First-principles data

GFN1-xTB (tight binding) gives WRh7 (Fm-3m) (remark: without LO-TO splitting) a highest Γ-point phonon frequency of 220 cm-1. DFT-PBEsol gives SrMgSn2Se4 (Cmmm) (+3% biaxial strain in the (100) plane) (remark: doubtful) a n at 589 nm of 3.557 and an absorption index k at 589 nm of 3.058. DFT-PBEsol predicts that FePd2Ni5 (I4/mmm) (at 3 GPa) has a density of states N(E) averaged over approximately EF ± 0.2 eV of 0.919 states/eV per atom, a spin polarization near the Fermi level of -56.34 %, a maximum site-projected spin moment of 2.804 μ_B, a MCA energy (positive for easy-axis anisotropy) of -0.040 meV/atom, a volumetric magnetocrystalline anisotropy Kmc (positive for easy axis, negative for easy plane) of -0.563 MJ/m³ and an orbital magnetic moment of the most magnetic element of 0.049 μ_B. SevenNet-l3i5 (machine-learned potential) gives Zn2CoSn (P63/mmc) a formation energy per atom of 0.00 eV per atom. DFT-PBEsol gives Pd4In (Imma) a density of states N(E) averaged over approximately EF ± 0.2 eV of 0.759 states/eV per atom. DFT-r2SCAN predicts that Ir2NiCu2Al5 (Cm) has a density ρ of 8.223 g/cc, a mean nearest-neighbor separation of 2.453 angstrom, an a-axis length of 11.96 angstrom, a cell parameter along the b axis of 4.141 angstrom, a unit-cell parameter c of 6.880 angstrom and a conventional unit-cell parameter β of 123.3 deg. DFT-PBEsol predicts that Pt2ZnPb2 (P-3m1) has a density of states N(E) averaged over approximately EF ± 0.2 eV of 0.421 states/eV per atom. DFT-HSE06 predicts that LaHgSbS (R-3m) has a computed band-gap energy of 0.00 eV. vdW-DF gives S (P21/c) a me* of 1.58 m_0. DFT-PBEsol predicts that Ti6CrSb2 (Amm2) has a longest Cr bond length in the first coordination shell of 2.438 angstrom. DFT-PBEsol gives Cr4Cd2CAs (P-3m1) (remark: not the ground state; doubtful) an elastic stiffness constant C33 of 290.9 GPa, an elastic stiffness constant C44 of 79.67 GPa, a Poisson's ratio νH in the Hill approximation of 0.272, a longitudinal sound velocity vl (polycrystalline) of 5.870 km s⁻¹, a transverse elastic wave velocity in the polycrystal of 3.287 km s⁻¹ and a Debye temperature from elastic constants of 460.8 K. PBEsol+DMFT gives In2MnZnF6 (Fm-3m) (-3% uniaxial strain along [110]) a max. long-lived d moment (PM state) of 4.903 μ_B and a largest instantaneous d-shell magnetic moment of 4.912 μ_B.